Simulation summary

## ScAu2Al [Fm-3m]
DFT (PBEsol) results
thermal pressure coefficient at 300 K (PBEsol): 6.28 MPa/K

## L12 HfAl₃ [Pm3̄m, #221]
DFT (PBEsol) results
thermal pressure coefficient at 300 K (PBEsol): 3.78 MPa/K

## beta″-MgAl₃
DFT (PBEsol) results
thermal pressure coefficient at 300 K (PBEsol): 4.10 MPa/K

## cubic Al1 Lu1 Ni2 [Fm3̄m, #225]
DFT (PBEsol) results
thermal pressure coefficient at 300 K (PBEsol): 5.53 MPa/K